{"formula": "AlFI(a) → AlI(a) + F(a) on NiAl(110)-Al/Ni", "xc": "rev-vdW-DF2", "remark": "this method puts whole depositions too far uphill", "reaction energy with each species adsorbed separately [eV]": 0.75}
{"formula": "SiMe3Cl adsorbed on α-cristobalite SiO2(101) with 4.9 F per nm²", "case": "non-dissociative adsorption, θ = 0.61 nm⁻²", "xc": "r²SCAN+rVV10", "shortest nonbonded Cl···Si distance between adsorbate Cl and surface Si [angstrom]": 3.59, "largest change in Si-Cl bond length on adsorption [angstrom]": 0.015}
{"formula": "monoclinic (P21/c) ZrO2 with Ca on 3.12% of the cation sites and compensating vacancies on 1.56% of the O sites", "case": "clamped to the polar phase's (001) plane at -3% biaxial strain, in its own lowest orientation, one quasi-random Zr31CaO63 cell", "xc": "r²SCAN", "remark": "not checked against measurements", "minimum pseudocubic lattice parameter [angstrom]": 4.924, "intermediate pseudocubic lattice parameter [angstrom]": 5.129, "maximum pseudocubic lattice parameter [angstrom]": 5.457}
{"formula": "gas-phase reaction Ir(hfac)(C2H4)2 + NH3 → Ir(NH2)(C2H4)2 + Hhfac", "case": "hfac: hexafluoroacetylacetonato", "xc": "PBE0-D3(BJ)", "remark": "not checked against measurements", "ΔH(298 K) of reaction [kJ/mol]": 170.7, "reaction entropy at 298 K and 1 bar [J/(mol K)]": 59}
{"formula": "a-InGaZnO (In:Ga:Zn = 5:1:6)", "case": "O atom (neighbours Zn at 1.96 Å (which has 3 O), Zn at 1.97 Å (4 O), In at 2.11 Å (5 O), In at 2.16 Å (5 O); 2.71 Å from the defect) at an O vacancy (charge 0; the missing O was bonded to 2 In and 2 Zn; nearest metals Zn at 1.7 Å, In at 1.8 Å, In at 2.0 Å, Zn at 2.4 Å and Zn at 3.1 Å)", "xc": "r²SCAN ΔSCF", "remark": "not checked against measurements; a learned potential made the glass", "O 1s BE shift vs. mean O BE of the defect-free film [eV]": 0.87}
{"formula": "HfSiO₄ (amorphous)", "case": "one Kr atom, diffusion bottleneck of a single cell, in an Hf4Si2O6 ring, centered 2.04 Å from the closest atom of the guest-free glass, closest contact d(Kr–O) = 2.67 Å", "xc": "r²SCAN+rVV10", "remark": "not checked against measurements; a learned potential made the glass; the top is approximate, as no saddle converged", "Ea for permeation (highest transition state on the easiest route through the glass vs. the free gas) [eV]": 1.99, "diffusion barrier (highest point on the lowest-barrier path through the glass, relative to the lowest-energy site) [eV]": 2.41, "zero-point vibrational energy correction to the permeation barrier height [eV]": 0.02}
{"formula": "Sc-substituted GaN in the layered hexagonal phase, kept flat, with Sc at 50% cation-site occupancy", "case": "epitaxial constraint: wurtzite-phase (0001), biaxial strain 0%, single quasirandom configuration, Ga₂₄Sc₂₄N₄₈", "xc": "HSE06 on r²SCAN+rVV10 geometries", "remark": "not checked against measurements", "valence band maximum relative to that of the wurtzite film, aligned at the anions [eV]": 0.88, "conduction band offset (this phase's CBM minus the wurtzite film's, aligned on the anions) [eV]": -0.44}
{"formula": "scission of CH₃N(CH₂)CHCHN(CH₃)CH₃* into CH₃N(CH₂)CHCHN(CH₂)CH₃* and H* on the (100) face of the δ phase of Ni₂Si terminated by Ni (axes b < a < c)", "xc": "optB88-vdW//rev-vdW-DF2", "remark": "not checked against measurements", "reaction energy with each species adsorbed separately [eV]": 0.13}
{"formula": "substrate-free ZrO₂ film 6 cation layers thick, cut parallel to the (100) plane of the monoclinic P21/c crystal", "case": "2×1 surface cell, no adsorbates", "xc": "HSE06 on r²SCAN+rVV10 geometries", "remark": "not checked against measurements; the k-mesh can miss a band edge", "electron affinity from the bulk CBM, averaged over both surfaces [eV]": 3.30}
{"formula": "diamond cubic Si", "sg": "Fd-3m", "case": "Ti on Si's site, in its lowest form at each charge", "xc": "HSE06", "(0/-) defect level above the top of the valence band [eV]": 0.94, "rate of change with pressure of ET − EV for the (0/-1) level [meV/GPa]": 5, "pressure coefficient of the (0/-1) transition level relative to the conduction band, as depth below the CBM [meV/GPa]": -23, "measured": "Si (Fd-3m): defect level above the valence band = 0.26 eV (for Ti, acceptor)"}
{"formula": "AlN (wurtzite), Li content 2.08% and Si content 4.17% of cation sites", "case": "zero external stress, random alloy modelled by one Al₄₅Si₂LiN₄₈ SQS", "xc": "r²SCAN+rVV10", "mean basal-plane Born effective charge of N (⊥ c) [e]": -2.52, "Z*33(N), mean, with axis 3 along c [e]": -2.68}
{"formula": "decomposition of adsorbed CH₃C(O)₂CHC(CH₃)O to adsorbed CH₃C(CH)O and adsorbed CH₃C(O)O on the Mo(321) surface", "xc": "rev-vdW-DF2", "transition-state C–C bond length for the bond being broken [angstrom]": 2.12, "abs(ν_imag) at the TS, rigid slab [cm-1]": 244, "net Bader charge of the adsorbate at the transition state [e]": -2.10, "ΔE_ZPE‡ for the forward reaction [eV]": -0.09}
{"formula": "amorphous In-Ga-Zn oxide (In:Ga:Zn = 1:2:1)", "case": "O atom (neighbours Ga at 1.85 Å (which has 4 O), Ga at 1.87 Å (4 O), Zn at 1.99 Å (3 O); 2.55 Å from the defect) at an O vacancy (charge 0; the missing O was bonded to 1 In, 2 Ga and 1 Zn; nearest metals In at 1.4 Å, Ga at 1.8 Å, Zn at 2.5 Å, Ga at 2.5 Å and Ga at 3.5 Å)", "xc": "LAK with a full core hole on r²SCAN geometries", "remark": "such values missed their lab check; a learned potential made the glass", "O K-edge absorption onset shift relative to the same atom without the defect [eV]": -0.06, "O K-edge NEXAFS centroid shift referenced to the same atom without the defect [eV]": 0.04}
{"formula": "Al₀.₇₅Sc₀.₂₅N (wurtzite), Zn content 2.08% and Hf content 2.08% of cation sites", "case": "zero external stress, random alloy modelled by one Al₃₄Sc₁₂HfZnN₄₈ SQS", "xc": "LDA", "remark": "the same calculation in r2SCAN+rVV10 missed its lab check", "kt^2 [%]": 19.1}
{"formula": "bare TiN(100) surface", "case": "reaction MoCl5 → MoCl4* + Cl* at a full inhibitor layer of methanethiol (bound by MeSH → CH3S* + ½ H2; 6.2 per nm²), lateral cell area: 1.78 nm²", "xc": "r²SCAN+rVV10", "Bader atomic charge of the Ti atom taking part in the reaction, at the transition state [e]": 1.98, "Bader atomic charge of the Mo atom taking part in the reaction, at the transition state [e]": 1.77, "Bader atomic charge of the Cl atom taking part in the reaction, at the transition state [e]": -0.63}
{"formula": "GaN(0001) surface precovered with 3/4 ML OH and 1/4 ML H₂O atop Ga, with 5.7 HF per nm² then adsorbed", "case": "lateral cell area of 1.05 nm²", "xc": "r²SCAN+rVV10", "remark": "a rebuilt layer, which a real surface needn't reach; from a provisional projection; the polar slab has an unscreened field; the starting surface has a lower form", "average ICOHP per intact N–Ga backbond prior to modification, for raised surface N coordinated to 1 added H [eV]": -5.72, "average ICOHP of the intact N–Ga back bonds after modification for a lifted surface N atom bonded to 1 added H [eV]": -5.48}
{"formula": "gas-phase dissociative ionization e⁻ + SiH2(NHMe2) → SiH2 + HNMe2⁺ + 2 e⁻", "xc": "CCSD(T)//ωB97X-D3(BJ)", "remark": "not checked against measurements", "thermodynamic energy threshold E_thr at 0 K [eV]": 9.71}
{"formula": "Si vacancy with added H near the interface of SiO2 on Si(001) (model 3)", "case": "d_int = 3.4 Å (in Si, from interface #1)", "xc": "HISS", "remark": "one site in one model; the same calculation in HSE06 missed its lab check", "thermodynamic charge-state transition energy (+1/0) from the top of the silicon valence band [eV]": 0.60}
{"formula": "gas-phase dissociative electron attachment e⁻ + nacnac → CH3NCCHC(CH3)NCH3⁻ + CH3", "case": "parent molecule: the neutral radical of the N,N'-dimethyl-2,4-pentanediiminato ligand", "xc": "PBE0-D3(BJ)//ωB97X-D3(BJ)", "remark": "not checked against measurements", "thermodynamic energy threshold E_thr at 0 K [eV]": 1.60}
{"formula": "Al(CH₃)ClI_ads → Al(CH₃)I_ads + Cl_ads on aluminum-terminated theta-phase CuAl₂(001)", "xc": "r²SCAN+rVV10//rev-vdW-DF2", "remark": "this method puts whole depositions too far uphill", "reaction energy with each species adsorbed separately [eV]": 0.13}
{"formula": "non-crystalline HfO₂ with 6.7 surface OH groups per square nanometer", "case": "(cyclopentadienyl)tris(dimethylamido)hafnium adsorbed on a full inhibitor layer of acetylacetone (enol) (bound by Hacac + OH* → C5H7O2* + H2O; 3.3 per nm²), less one molecule per cell,, lateral cell area: 1.19 nm²", "xc": "ωB97M-V//r²SCAN+rVV10", "remark": "not checked against measurements; one patch of a glass that a learned potential made", "E_ads of the molecule (negative = bound) [eV]": -0.83}
{"formula": "gas-phase dissociation SiCl3(Me-amd) → SiCl2(Me-amd) + Cl", "case": "Me-amd: N,N'-dimethylacetamidinato", "xc": "ωB97M-V//ωB97X-D3(BJ)", "remark": "not checked against measurements", "BDE at 0 K [eV]": 4.70}
{"formula": "wurtzite beryllium oxide", "case": "F_O, in the q = +1 charge state", "xc": "r²SCAN", "mean Bader charge on 3 Be atoms at 1.8 Å from the defect centre [e]": 1.72, "Bader charge of one Be atom 1.9 Å from the defect center [e]": 1.72, "mean Bader charge on 12 O atoms at 2.7 Å from the defect centre [e]": -1.72}
{"formula": "F⁻-assisted aqueous reaction Si(NHSiH₃)₂F-NHSiH₃ + H2O (Si–N cleavage, silicon nitride cluster model)", "case": "3 additional explicit water molecules, 1 M etchant, associative mechanism", "xc": "ωB97M-V/C-PCM//B3LYP-D4", "remark": "this method missed its lab check; in ωB97M-V/SMD it lies below a neighboring minimum, so is no barrier from that side", "free energy of the third transition state (Si-N bond breaking) with respect to the isolated reactants at 25 °C [kJ/mol]": 22.0}
{"formula": "aqueous speciation reaction [NbOF₃(H₂O)₂] + HF = [NbF₄(OH)(H₂O)] + H₂O", "xc": "ωB97M-V/C-PCM//B3LYP-D4 with no outer waters", "remark": "not checked against measurements, and ωB97M-V/SMD's mean absolute error on binding constants is 8.1 log units", "log10 equilibrium constant (25 °C)": 2.3}
{"formula": "clean (0001) facet of Ru", "case": "reaction Ru(acac)2(CO)2 → Ru(acac)(CO)2* + acac* (Ru(acac)2(CO)2 = bis(acetylacetonato)dicarbonylruthenium), cell footprint 1.57 nm², gas pressure set to 10 Pa", "xc": "transition-state theory on optB88-vdW//r²SCAN+rVV10", "remark": "r2SCAN+rVV10 missed its lab check on sticking probabilities; a higher saddle may lie on the way; crowded by its periodic images; the adsorbed molecule has a nearly broken bond; with estimated vibrations", "log10 of the first-order rate constant for reaction of the adsorbed species, in s⁻¹, at 250 °C": 6.2}
{"formula": "a shorted capacitor of wurtzite AlN (0001) between NbO2-ended SrNbO3(001) electrodes", "case": "8 cation planes thick, cubic perovskite SrNbO3 strained to fit the film, abrupt single-domain model", "xc": "TASK on r²SCAN+rVV10 geometries", "remark": "not checked against measurements; the electrode is strained by up to 5.7%; an electrode reconstructed", "out-of-plane electric field in the film (negative when opposite to the polarization) [MV/cm]": -2.7}
{"formula": "Si-doped Σ9 (221)[11̄0] symmetric tilt grain boundary of fcc Cu", "case": "Cu substitutional site, 1.6 Å off the boundary plane, 1 solute/0.77 nm²", "xc": "r²SCAN", "remark": "this method missed its lab check", "segregation energy from substitutional solution in bulk copper (negative when the solute is bound) [eV]": -0.06}
{"formula": "a-InGaZnO (In:Ga:Zn = 5:1:3)", "case": "Zn atom (bonded to 4 O at 1.93 to 2.03 Å), pristine, quenched model 4", "xc": "r²SCAN", "remark": "such values missed their lab check; a learned potential made the glass", "⁶⁷Zn C_Q [MHz]": 21.8, "asymmetry parameter of the nuclear quadrupole interaction": 0.43}
{"formula": "gas-phase dissociative electron attachment e⁻ + MoCp2Me → MoCpMe + Cp⁻", "xc": "r²SCAN-D4//ωB97X-D3(BJ)", "remark": "not checked against measurements", "thermodynamic energy threshold E_thr at 0 K [eV]": 2.29}
{"formula": "Σ5 (001) twist grain boundary in bcc Nb", "xc": "r²SCAN", "remark": "not checked against measurements", "W_sep (work of separation) [J m-2]": 3.69}
{"formula": "the gas-phase reaction Al(iPr)3 → AlH(iPr)2 + propene", "xc": "transition-state theory on ωB97M(2)//PBE0-D3(BJ)", "remark": "not checked against measurements", "common logarithm of the unimolecular rate coefficient in the high-pressure limit (s⁻¹), 200 °C": -1.4, "common logarithm of the unimolecular rate coefficient in the high-pressure limit (s⁻¹), 300 °C": 1.1, "common logarithm of the unimolecular rate coefficient in the high-pressure limit (s⁻¹), 400 °C": 2.8}